Simulation summary

O4TeZn in No. 13 by AMSET without the carriers' screening of phonons (r2SCAN's bands fitted to HSE06's, with spin-orbit coupling) => hole mobility at 900 K (AMSET) 0.0 cm²/Vs, (S²σ)_max for hole doping (AMSET, T = 900 K) 2.1 μW/(cm K²), Seebeck coefficient calculated with AMSET at 900 K and a hole concentration of 10¹⁹ cm⁻³ 611 μV/K, dimensionless figure of merit at 900 K, optimized over hole concentration, for an assumed phonon thermal conductivity 0.18, hole mobility μ_h at 900 K along the second-highest-mobility axis (AMSET) 0.0 cm²/Vs, polar optical phonon scattering rate of holes in the pure crystal at 900 K 1230.2 per ps